DFT results

| Crystal | Space group | Functional | Remark | Result |
|---|---|---|---|---|
| monoclinic beryllium diphosphide | C2/c, no. 15 | r2SCAN with spin–orbit coupling | The undoped crystal's own electrons and holes change the coefficient by 10 μV/K or more up to 10¹⁸ per cm³ at 900 K, and the second set's often at heavier doping and lower temperature too. Those values hang on the gap, and on giving electrons and holes the same relaxation time. r2SCAN usually makes a gap too narrow. HSE06 gives these bands a gap of 1.53 eV | intrinsic electron or hole concentration at 600 K 3.6e+15 cm⁻³; intrinsic electron or hole concentration at 900 K 2.2e+17 cm⁻³ |
| tetragonal thallium monoselenide | - | HSE06 with spin–orbit coupling | - | intrinsic electron or hole concentration at 300 K 1.9e+15 cm⁻³; intrinsic electron or hole concentration at 600 K 3.9e+17 cm⁻³; intrinsic electron or hole concentration at 900 K 3.2e+18 cm⁻³ |
| orthorhombic AsCdPSi | I212121, no. 24 | HSE06 with spin–orbit coupling | - | intrinsic electron or hole concentration at 900 K 5.3e+14 cm⁻³ |
| trigonal elemental phosphorus | P-3m1, no. 164 | HSE06 with spin–orbit coupling | - | intrinsic electron or hole concentration at 600 K 5.1e+16 cm⁻³; intrinsic electron or hole concentration at 900 K 1.2e+18 cm⁻³ |
| rhombohedral CdGaSbTe | R3m, no. 160 | HSE06 with spin–orbit coupling | - | intrinsic electron or hole concentration at 300 K 2.8e+14 cm⁻³; intrinsic electron or hole concentration at 600 K 6.2e+16 cm⁻³; intrinsic electron or hole concentration at 900 K 5.5e+17 cm⁻³ |
| tetragonal Pb3Ti2O7 (lead titanium oxide) | I4/mmm, no. 139 | r2SCAN with spin–orbit coupling | - | intrinsic electron or hole concentration at 900 K 2.6e+15 cm⁻³ |
| zinc rhodate spinel | - | r2SCAN with spin–orbit coupling | The undoped crystal's own electrons and holes change the coefficient by 10 μV/K or more up to 10¹⁸ per cm³ at 900 K, and the second set's often at heavier doping and lower temperature too. Those values hang on the gap, and on giving electrons and holes the same relaxation time. r2SCAN usually makes a gap too narrow. HSE06 gives these bands a gap of 2.92 eV | intrinsic electron or hole concentration at 900 K 2e+17 cm⁻³ |
| trigonal MgBe2P2 (magnesium beryllium phosphide) | P-3m1, no. 164 | HSE06 with spin–orbit coupling | - | intrinsic electron or hole concentration at 600 K 1.8e+14 cm⁻³; intrinsic electron or hole concentration at 900 K 2.1e+16 cm⁻³ |
| orthorhombic H2Na3NpO6 | Fdd2, no. 43 | r2SCAN with spin–orbit coupling | The undoped crystal's own electrons and holes change the coefficient by 10 μV/K or more up to 10¹⁸ per cm³ at 900 K, and the second set's often at heavier doping and lower temperature too. Those values hang on the gap, and on giving electrons and holes the same relaxation time. r2SCAN usually makes a gap too narrow. HSE06 gives these bands a gap of 3.14 eV; The holes are so heavy that they may hop rather than move in bands, which the calculation assumes | intrinsic electron or hole concentration at 900 K 8.8e+17 cm⁻³ |
| tetragonal BCa2N3Sr | P4/mmm, no. 123 | r2SCAN with spin–orbit coupling | The undoped crystal's own electrons and holes change the coefficient by 10 μV/K or more up to 10¹⁹ per cm³ at 600 K and up to 10¹⁹ at 900 K, and the second set's often at heavier doping and lower temperature too. Those values, of which some even have their sign reversed, hang on the gap, and on giving electrons and holes the same relaxation time. r2SCAN usually makes a gap too narrow. HSE06 gives these bands a gap of 0.87 eV | intrinsic electron or hole concentration at 300 K 2.6e+15 cm⁻³; intrinsic electron or hole concentration at 600 K 6.5e+17 cm⁻³; intrinsic electron or hole concentration at 900 K 5.3e+18 cm⁻³ |
| 3R-AgO2Rh | - | r2SCAN with spin–orbit coupling | The undoped crystal's own electrons and holes change the coefficient by 10 μV/K or more up to 10¹⁸ per cm³ at 600 K and up to 10¹⁹ at 900 K, and the second set's often at heavier doping and lower temperature too. Those values, of which some even have their sign reversed, hang on the gap, and on giving electrons and holes the same relaxation time. r2SCAN usually makes a gap too narrow. HSE06 gives these bands a gap of 2.12 eV | intrinsic electron or hole concentration at 600 K 1.2e+17 cm⁻³; intrinsic electron or hole concentration at 900 K 3.6e+18 cm⁻³ |
| orthorhombic NaPd3Si2 (sodium palladium silicide) | Imm2, no. 44 | HSE06 with spin–orbit coupling | - | intrinsic electron or hole concentration at 300 K 1.1e+21 cm⁻³; intrinsic electron or hole concentration at 600 K 1.1e+21 cm⁻³; intrinsic electron or hole concentration at 900 K 1.2e+21 cm⁻³ |
| rhombohedral AISe | R-3m, no. 166 | HSE06 with spin–orbit coupling | - | intrinsic electron or hole concentration at 300 K 3.5e+18 cm⁻³; intrinsic electron or hole concentration at 600 K 3.7e+19 cm⁻³; intrinsic electron or hole concentration at 900 K 9.6e+19 cm⁻³ |
| ZrIrBi | F-43m | HSE06 with spin–orbit coupling | - | intrinsic electron or hole concentration at 600 K 9.9e+15 cm⁻³; intrinsic electron or hole concentration at 900 K 2.6e+17 cm⁻³ |
| monoclinic Ag2GeHgS4 | Pc, no. 7 | HSE06 with spin–orbit coupling | - | intrinsic electron or hole concentration at 900 K 2.9e+15 cm⁻³ |
| HoAuGe | P63mc | HSE06 | - | intrinsic electron or hole concentration at 300 K 1.4e+20 cm⁻³; intrinsic electron or hole concentration at 600 K 1.8e+20 cm⁻³; intrinsic electron or hole concentration at 900 K 2.3e+20 cm⁻³ |
| trigonal As2Ge2Te5 | P-3m1, no. 164 | HSE06 with spin–orbit coupling | - | intrinsic electron or hole concentration at 300 K 8.5e+15 cm⁻³; intrinsic electron or hole concentration at 600 K 1.6e+18 cm⁻³; intrinsic electron or hole concentration at 900 K 1.4e+19 cm⁻³ |
| Sr2GeN2 | Cmce | HSE06 with spin–orbit coupling | - | intrinsic electron or hole concentration at 300 K 2e+19 cm⁻³; intrinsic electron or hole concentration at 600 K 4.8e+19 cm⁻³; intrinsic electron or hole concentration at 900 K 8e+19 cm⁻³ |
| SrNiC2 | Amm2 | HSE06 with spin–orbit coupling | - | intrinsic electron or hole concentration at 300 K 1.6e+15 cm⁻³; intrinsic electron or hole concentration at 600 K 7.1e+17 cm⁻³; intrinsic electron or hole concentration at 900 K 7.6e+18 cm⁻³ |
| orthorhombic strontium niobium oxynitride | Ima2, no. 46 | r2SCAN with spin–orbit coupling | The undoped crystal's own electrons and holes change the coefficient by 10 μV/K or more up to 10¹⁹ per cm³ at 900 K, and the second set's often at heavier doping and lower temperature too. Those values hang on the gap, and on giving electrons and holes the same relaxation time. r2SCAN usually makes a gap too narrow. HSE06 gives these bands a gap of 1.37 eV | intrinsic electron or hole concentration at 600 K 2.7e+16 cm⁻³; intrinsic electron or hole concentration at 900 K 8.2e+17 cm⁻³ |
| MgHgSn2As4 | I-4 | HSE06 with spin–orbit coupling | - | intrinsic electron or hole concentration at 300 K 5.3e+14 cm⁻³; intrinsic electron or hole concentration at 600 K 9.9e+16 cm⁻³; intrinsic electron or hole concentration at 900 K 7.9e+17 cm⁻³ |
| CdPd3O4 | Pm-3n | r2SCAN with spin–orbit coupling | The undoped crystal's own electrons and holes change the coefficient by 10 μV/K or more up to 10²⁰ per cm³ at 300 K, up to 10²¹ at 600 K and up to 10²¹ at 900 K, and the second set's often at heavier doping and lower temperature too. Those values, of which some even have their sign reversed, hang on the overlap, and on giving electrons and holes the same relaxation time. r2SCAN can close a real gap | intrinsic electron or hole concentration at 300 K 2e+20 cm⁻³; intrinsic electron or hole concentration at 600 K 4.1e+20 cm⁻³; intrinsic electron or hole concentration at 900 K 6.4e+20 cm⁻³ |
| triclinic Nb3S5 (niobium sulfide) | P1, no. 1 | HSE06 with spin–orbit coupling | - | intrinsic electron or hole concentration at 300 K 4.5e+19 cm⁻³; intrinsic electron or hole concentration at 600 K 9.6e+19 cm⁻³; intrinsic electron or hole concentration at 900 K 1.7e+20 cm⁻³ |
| rhombohedral CdInSbSe | R3m, no. 160 | r2SCAN with spin–orbit coupling | The undoped crystal's own electrons and holes change the coefficient by 10 μV/K or more up to 10¹⁸ per cm³ at 300 K, up to 10¹⁹ at 600 K and up to 10²⁰ at 900 K, and the second set's often at heavier doping and lower temperature too. Those values, of which some even have their sign reversed, hang on the gap, and on giving electrons and holes the same relaxation time. r2SCAN usually makes a gap too narrow. HSE06 gives these bands a gap of 0.18 eV | intrinsic electron or hole concentration at 300 K 7.4e+17 cm⁻³; intrinsic electron or hole concentration at 600 K 3.3e+18 cm⁻³; intrinsic electron or hole concentration at 900 K 8.2e+18 cm⁻³ |
| monoclinic S2Se2Te3Y4 | C2/m, no. 12 | r2SCAN with spin–orbit coupling | - | intrinsic electron or hole concentration at 900 K 2.3e+16 cm⁻³ |
| Ag2CuAsSe4 | I-4 | r2SCAN with spin–orbit coupling | The undoped crystal's own electrons and holes change the coefficient by 10 μV/K or more up to 10¹⁹ per cm³ at 300 K, up to 10²⁰ at 600 K and up to 10²⁰ at 900 K, and the second set's often at heavier doping and lower temperature too. Those values, of which some even have their sign reversed, hang on the gap, and on giving electrons and holes the same relaxation time. r2SCAN can close a real gap. HSE06 gives these bands a gap of 0.41 eV | intrinsic electron or hole concentration at 300 K 3e+18 cm⁻³; intrinsic electron or hole concentration at 600 K 2.3e+19 cm⁻³; intrinsic electron or hole concentration at 900 K 7.4e+19 cm⁻³ |
| černýite (copper cadmium tin sulphide) | - | HSE06 with spin–orbit coupling | - | intrinsic electron or hole concentration at 600 K 6.8e+14 cm⁻³; intrinsic electron or hole concentration at 900 K 4.9e+16 cm⁻³ |
| LaInTe2 | Amm2 | r2SCAN with spin–orbit coupling | The undoped crystal's own electrons and holes change the coefficient by 10 μV/K or more up to 10¹⁹ per cm³ at 600 K and up to 10²⁰ at 900 K, and the second set's often at heavier doping and lower temperature too. Those values, of which some even have their sign reversed, hang on the gap, and on giving electrons and holes the same relaxation time. r2SCAN usually makes a gap too narrow. HSE06 gives these bands a gap of 0.41 eV | intrinsic electron or hole concentration at 300 K 5.8e+16 cm⁻³; intrinsic electron or hole concentration at 600 K 2.5e+18 cm⁻³; intrinsic electron or hole concentration at 900 K 1.2e+19 cm⁻³ |
| tetragonal ZnGaAlTe4 (zinc gallium aluminum telluride) | I-4, no. 82 | r2SCAN with spin–orbit coupling | - | intrinsic electron or hole concentration at 600 K 1.8e+14 cm⁻³; intrinsic electron or hole concentration at 900 K 2.2e+16 cm⁻³ |
| triclinic Au3ScO6 (gold scandium oxide) | P-1, no. 2 | r2SCAN with spin–orbit coupling | The undoped crystal's own electrons and holes change the coefficient by 10 μV/K or more up to 10¹⁸ per cm³ at 900 K, and the second set's often at heavier doping and lower temperature too. Those values hang on the gap, and on giving electrons and holes the same relaxation time. r2SCAN usually makes a gap too narrow. HSE06 gives these bands a gap of 2.52 eV | intrinsic electron or hole concentration at 600 K 3e+15 cm⁻³; intrinsic electron or hole concentration at 900 K 3.3e+17 cm⁻³ |
| rhombohedral S2Sb2Se | R-3m, no. 166 | HSE06 with spin–orbit coupling | - | intrinsic electron or hole concentration at 600 K 3e+16 cm⁻³; intrinsic electron or hole concentration at 900 K 7.9e+17 cm⁻³ |
| monoclinic barium diselenide | C2/c, no. 15 | r2SCAN with spin–orbit coupling | The undoped crystal's own electrons and holes change the coefficient by 10 μV/K or more up to 10¹⁹ per cm³ at 900 K, and the second set's often at heavier doping and lower temperature too. Those values, of which some even have their sign reversed, hang on the gap, and on giving electrons and holes the same relaxation time. r2SCAN usually makes a gap too narrow. HSE06 gives these bands a gap of 1.58 eV | intrinsic electron or hole concentration at 600 K 1.7e+16 cm⁻³; intrinsic electron or hole concentration at 900 K 8.8e+17 cm⁻³ |